Computed values

the gas-phase abstraction Ru(chd)(CO)3 + NH2 → Ru(cyclo[CH2CHCHCHCHCH])(CO)3 + NH3, chd: 1,3-cyclohexadiene by PBE0-D3(BJ)//ωB97X-D3(BJ) (remark: the same calculation in ωB97M-V missed its lab check on activation energies) => activation enthalpy at 298 K (from separated reactants, doublet path) -1.2 kJ/mol
gas-phase reaction MoO2Cl2 + SiH3N(CH3)2 → MoO2(N(CH3)2)Cl + SiH3Cl by CCSD(T)//ωB97X-D3(BJ) (remark: not checked against measurements; its basis overbinds saddles with such heavy atoms, so the barrier is probably too low) => activation enthalpy at 298 K (from separated reactants, singlet path) 11.9 kJ/mol
gas-phase reaction Ru(Me-amd)2(CO)2 → RuH(Me-amd)(CO)2 + CH3NC(CH3)NCH2, Me-amd: N,N'-dimethylacetamidinate by ωB97M(2)//PBE0-D3(BJ) (remark: the same calculation in ωB97M-V missed its lab check on main-group barriers; the saddle lies below the separated products; a bond opens before this saddle, over an unknown barrier) => activation enthalpy at 298 K (one step) 124.9 kJ/mol
gas-phase reaction Ru(C6H6) + Si(OH)4 → RuH(OSi(OH)3)(C6H6), second reactant: a molecular model of a silanol, in a model with no Si-H; surface modeled: silica by PW6B95-D3(BJ)//ωB97X-D3(BJ) (ωB97X-V for some structures) (remark: not checked against measurements; another of the model's groups binds in the highest saddle, which may lie too low) => activation enthalpy at 298 K (from separated reactants, triplet path) 27.6 kJ/mol